At the DFT (r2SCAN) level, AlIr2O6 (aluminum iridium oxide) (P321) shows a density of 9.50 g/cm³, an energy above competing phases of 55 meV/atom, a cohesive energy of 5.37 eV/atom and a states at Fermi level of 0.59 per eV per atom.
According to r2SCAN+rVV10, Tl2TeS3 (Pnma) has a density of 6.44 g/cm³, an energy above competing phases of -34 meV/atom and a cohesive energy of 3.02 eV/atom.
According to DFT (r2SCAN), Ni5GaP (nickel gallium phosphide) (P4/mmm) has a density of 8.31 g/cm³, an energy above competing phases of -39 meV/atom, a cohesive energy of 4.66 eV/atom and a states at Fermi level of 0.14 per eV per atom.
At the DFT (r2SCAN) level, Mg6Ni16As7 (magnesium nickel arsenide) (Fm-3m) shows a density of 7.16 g/cm³, an energy above competing phases of 8 meV/atom, a cohesive energy of 3.96 eV/atom and a states at Fermi level of 0.42 per eV per atom.
According to DFT (r2SCAN), NaAgS5 (P2/c) has a density of 2.85 g/cm³, an energy above competing phases of 44 meV/atom and a cohesive energy of 2.97 eV/atom.
When O4WZn (P2/c) is measured, the density is 7.87 g/cm³. At the DFT (r2SCAN) level, sanmartinite (O4WZn) shows a density of 7.91 g/cm³, an energy above competing phases of -54 meV/atom and a cohesive energy of 5.61 eV/atom.
At the DFT (r2SCAN) level, Sr3Ni2Cu4P6 (I4/mmm) shows a density of 5.61 g/cm³, an energy above competing phases of 33 meV/atom, a cohesive energy of 4.09 eV/atom and a states at Fermi level of 0.23 per eV per atom.
Experimentally, Ir2Si (Pnma) has a density of 17.066 g/cm³ (X-ray). At the DFT (r2SCAN) level, Ir2Si (Pnma) shows a density of 16.98 g/cm³, an energy above competing phases of 75 meV/atom, a cohesive energy of 6.80 eV/atom and a states at Fermi level of 0.45 per eV per atom.